Computed values

According to PBEsol+DMFT at 600 K, manganese sulfate [I4̄2m] (double counting: following, kelvin: 600) has a DMFT magnetic-ion character of the band-edge states (lesser of the two edge values, 0 if there is no gap or a broad band defines it) of 0.0 %.
At the PBEsol+DMFT at 600 K with U = 8 eV level, manganese chromite [Fd3̄m] (u: 8.0, double counting: following, kelvin: 600) shows a DMFT magnetic-ion character of the band-edge states (lesser of the two edge values, 0 if there is no gap or a broad band defines it) of 78 %.
According to PBEsol+DMFT at 600 K with a fixed double counting, HgVCl₃ [Cmcm] (double counting: fixed, kelvin: 600) has a DMFT magnetic-ion character of the band-edge states (lesser of the two edge values, 0 if there is no gap or a broad band defines it) of 0.0 %.
According to PBEsol+DMFT at 600 K, SrCoGe₂O₆ [R3̄] (double counting: following, kelvin: 600) has a DMFT magnetic-ion character of the band-edge states (lesser of the two edge values, 0 if there is no gap or a broad band defines it) of 1 % and a mean persistent Co moment (DMFT) of 2.9 μB.
At the PBEsol+DMFT at 600 K with no U on the anions level, CoIBr [P3m1] (double counting: following, kelvin: 600) shows a DMFT magnetic-ion character of the band-edge states (lesser of the two edge values, 0 if there is no gap or a broad band defines it) of 89 %.
According to PBEsol+DMFT at 600 K with a fixed double counting, Mn₈Al₉Si₇ [P4mm] (double counting: fixed, kelvin: 600) has a DMFT magnetic-ion character of the band-edge states (lesser of the two edge values, 0 if there is no gap or a broad band defines it) of 0.0 % and a mean persistent Mn moment (DMFT) of 0.2 μB.
According to PBEsol+DMFT at 600 K, Mg2MnO3 [P2/c] (double counting: following, kelvin: 600) has a DMFT magnetic-ion character of the band-edge states (lesser of the two edge values, 0 if there is no gap or a broad band defines it) of 0.0 %.
At the PBEsol+DMFT at 600 K with a fixed double counting level, Mg₃Co₅B₂ [Pbam] (double counting: fixed, kelvin: 600) shows a DMFT magnetic-ion character of the band-edge states (lesser of the two edge values, 0 if there is no gap or a broad band defines it) of 0.0 %.
According to PBEsol+DMFT at 600 K, KMnCl3 [Pm-3m] has a DMFT magnetic-ion character of the band-edge states (lesser of the two edge values, 0 if there is no gap or a broad band defines it) of 32 % and a mean persistent Mn moment (DMFT) of 4.8 μB.
At the PBEsol+DMFT at 600 K level, Cr₂BrCl₅ [Cm] (double counting: following, kelvin: 600) shows a DMFT magnetic-ion character of the band-edge states (lesser of the two edge values, 0 if there is no gap or a broad band defines it) of 68 % and a mean persistent Cr moment (DMFT) of 3.1 μB.
At the PBEsol+DMFT at 600 K level, manganese(III) fluoride [I4/mcm] (double counting: following, kelvin: 600) shows a DMFT magnetic-ion character of the band-edge states (lesser of the two edge values, 0 if there is no gap or a broad band defines it) of 79 %.
According to PBEsol+DMFT at 600 K, BaLaCrO₄ [Cmc2₁] (double counting: following, kelvin: 600) has a DMFT magnetic-ion character of the band-edge states (lesser of the two edge values, 0 if there is no gap or a broad band defines it) of 74 %.
At the PBEsol+DMFT at 600 K with a fixed double counting level, Co₇Si [Im3̄m] (double counting: fixed, kelvin: 600) shows a DMFT magnetic-ion character of the band-edge states (lesser of the two edge values, 0 if there is no gap or a broad band defines it) of 0.0 % and a mean persistent Co moment (DMFT) of 1.0 μB.
At the PBEsol+DMFT at 600 K with a fixed double counting level, MnRhP [P6̄2m] shows a DMFT magnetic-ion character of the band-edge states (lesser of the two edge values, 0 if there is no gap or a broad band defines it) of 0.0 % and a mean persistent Mn moment (DMFT) of 3.3 μB.
According to PBEsol+DMFT at 600 K, MnB₂O₄ [C2/c] (double counting: following, kelvin: 600) has a DMFT magnetic-ion character of the band-edge states (lesser of the two edge values, 0 if there is no gap or a broad band defines it) of 66 % and a mean persistent Mn moment (DMFT) of 4.9 μB.
According to PBEsol+DMFT at 600 K, KMnGaAs₂ [I4̄m2] (double counting: following, kelvin: 600) has a DMFT magnetic-ion character of the band-edge states (lesser of the two edge values, 0 if there is no gap or a broad band defines it) of 0.0 %.